DFT results

Compound  Space group  System  Method  Remark  Result
indium bismuthide (InBi)  P4/nmm  (100) facet, 4.9 Å thick  LDA  doubtful  density of states within about 0.2 eV of the Fermi level 0.245 states/eV per atom
Ti5WZn2  I4/mmm  -  r2SCAN  -  density of states within about 0.2 eV of the Fermi level 1.274 states/eV per atom
(010) AgCu<sub>3</sub>Au<sub>4</sub>Sn<sub>4</sub> surface  C2/m  19.6 Å thick  r2SCAN  doubtful: the k-mesh, or the interpolation on it, may be too coarse  density of states within about 0.2 eV of the Fermi level 0.417 states/eV per atom
(100) BaPt<sub>2</sub>Zn<sub>4</sub> surface  P4<sub>2</sub>/mnm  3.9 Å thick  HSE06  -  density of states within about 0.2 eV of the Fermi level 0.179 states/eV per atom
Mg3PdIn  C2/m  (110) surface, 8.3 Å film  r2SCAN+rVV10  doubtful  density of states within about 0.2 eV of the Fermi level 0.308 states/eV per atom
Mo2Ru3Ni  P-6m2  (11-20) surface, 5.4 Å film  PBEsol  -  density of states within about 0.2 eV of the Fermi level 1.426 states/eV per atom; largest spin moment on one atom 0.000 μB
(010) Ba<sub>4</sub>Ag<sub>2</sub>N surface  P2<sub>1</sub>/m  11.5 Å thick  MS-PBEl  doubtful: the cells may differ in a second way, such as a distortion that only some of them made, so their differences needn't come from the stated change  density of states within about 0.2 eV of the Fermi level 0.854 states/eV per atom
Mn<sub>2</sub>Ag<sub>2</sub>AlS<sub>6</sub>  -  slab cut parallel to the (010) plane, thickness: approx. 10 Å, indexing: ordered cell, substitution: Te for outermost S  WC  -  density of states within about 0.2 eV of the Fermi level 0.349 states/eV per atom; spin polarisation near the Fermi level -1.21 %; largest spin moment on one atom 2.467 μB
VSn<sub>2</sub>Se<sub>6</sub>  R-3  -  LDA  not the ground state; doubtful  density of states within about 0.2 eV of the Fermi level 0.511 states/eV per atom
Co3GaAl2  P4/mmm  (110) surface, 4.0 Å film  PBEsol+SOC  -  density of states within about 0.2 eV of the Fermi level 1.469 states/eV per atom; largest spin moment on one atom 0.715 μB; largest orbital moment on one atom, in size 0.098 μB
(100) SrAg<sub>4</sub>Ge<sub>2</sub> surface  Cmmm  8.8 Å thick  PBEsol  doubtful  density of states within about 0.2 eV of the Fermi level 0.407 states/eV per atom
(101) V<sub>3</sub>Rh<sub>2</sub> surface  I4/mmm  8.6 Å thick  PBEsol  -  density of states within about 0.2 eV of the Fermi level 1.189 states/eV per atom
MgYPdAu  -  slab cut parallel to the (110) plane, thickness ~12 Å, Zn replacing the outermost Au atoms  WC  -  density of states within about 0.2 eV of the Fermi level 0.613 states/eV per atom
ZrTiSi<sub>2</sub>  Pmn2<sub>1</sub>  -  PBEsol  -  density of states within about 0.2 eV of the Fermi level 0.295 states/eV per atom
(110) Sc<sub>5</sub>Co<sub>4</sub>Ga surface  P4/mmm  6.6 Å thick  HSEsol  -  density of states within about 0.2 eV of the Fermi level 0.379 states/eV per atom; spin polarisation near the Fermi level -9.35 %; largest spin moment on one atom 1.733 μB
(100) Nb<sub>6</sub>WPd surface  I4/mmm  11.4 Å thick  r2SCAN+rVV10  -  density of states within about 0.2 eV of the Fermi level 0.991 states/eV per atom